Computed values

r2SCAN meta-GGA run on PdTi₂Se₄ (C2/m) finished: shear modulus = 31.5 GPa, elastic modulus (E) = 82.7 GPa, Poisson ratio = 0.31, density = 6.13 g/cm³, B = 73.8 GPa, universal elastic anisotropy index = 0.62
r2SCAN+rVV10 run on C₁₁H₁₄Cl₂O (P2₁) finished: shear modulus = 3.9 GPa, elastic modulus (E) = 10.6 GPa, Poisson ratio = 0.34, density = 1.46 g/cm³, B = 11.0 GPa, universal elastic anisotropy index = 3.8
r2SCAN meta-GGA run on Ca₃Ag₂Ge (P3̄m1) finished: shear modulus = 27.3 GPa, elastic modulus (E) = 68.1 GPa, Poisson ratio = 0.25, density = 4.66 g/cm³, B = 45.2 GPa, universal elastic anisotropy index = 0.20
r2SCAN meta-GGA run on YFe₅P₃ (Pnma) finished: shear modulus = 72.9 GPa, elastic modulus (E) = 184 GPa, Poisson ratio = 0.26, density = 6.39 g/cm³, B = 125 GPa, universal elastic anisotropy index = 0.62